DFT results

Q: What does PET-OMat-S (machine-learned potential) give for Y3ScCu4Si4 (space group No. 12) (remark: doubtful: the cell and its end members may not have kept one structure)?
A: The E_mix (ref. YCuSi and ScCuSi, both P63/mmc) is 9.201 meV per atom.